crystal  case  method  remark  formation plus migration energy for long-range diffusion, from the lowest-energy site, charge state +1 [eV]
interstitial H in amorphous In-Ga-Zn oxide (In:Ga:Zn = 3:1:1)  168-atom sample no. 2, Fermi level at the conduction band minimum, against ½H2  HSE06 (relaxed in HSE06)  a learned potential made the glass; the activation energy is too high, to judge by measurements  -0.01
amorphous indium zinc oxide (In:Zn = 5:1 in atomic ratio) with interstitial hydrogen  174-atom sample no. 7, Fermi level at the conduction band minimum, against ½H2  HISS  a learned potential made the glass; the activation energy is too high, to judge by measurements  -0.01
amorphous indium gallium zinc oxide (In:Ga:Zn = 2:2:1 in atomic ratio) with interstitial hydrogen  mean over samples, Fermi level at the conduction band minimum, against ½H2  HSE06  a learned potential made the glass; the activation energy is too high, to judge by measurements  0.21
interstitial H in amorphous In-Ga-Zn oxide (In:Ga:Zn = 5:1:6)  162-atom sample no. 3, Fermi level at the conduction band minimum, against ½H2  DD-PBE0  a learned potential made the glass; the activation energy is too high, to judge by measurements  0.15
amorphous indium gallium zinc oxide (In:Ga:Zn = 4:1:1 in atomic ratio) with interstitial hydrogen  174-atom sample no. 2, Fermi level at the conduction band minimum, against ½H2  r²SCAN  a learned potential made the glass; the activation energy is too high, to judge by measurements  -0.16
interstitial H in amorphous In2O3 (in cells of 150 atoms)  mean over samples, Fermi level at the conduction band minimum, against ½H2  HSE06  a learned potential made the glass; the activation energy is too high, to judge by measurements on In-Ga-Zn oxides  -0.38
amorphous indium tungsten oxide (In:W = 5:1 in atomic ratio) with interstitial hydrogen  165-atom sample no. 1, Fermi level at the conduction band minimum, against ½H2  HSE06  a learned potential made the glass; the activation energy is too high, to judge by measurements on In-Ga-Zn oxides  0.39
interstitial H atom in amorphous InGaSnZnO of composition In:Ga:Sn:Zn = 2:1:1:2  145-atom sample no. 6, Fermi level at the conduction band minimum, against ½H2  DD-PBE0  a learned potential made the glass; the activation energy is too high, to judge by measurements on In-Ga-Zn oxides  0.47